Simulation summary

With B3LYP-D4/C-PCM with no outer waters, we obtain for [AsCl2(OH)2]⁻(aq) (disphenoidal, singlet) a shortest As–Cl bond length of 2.373 Å, a longest As–Cl bond length of 2.718 Å and an As–OOH distance of 1.828 Å.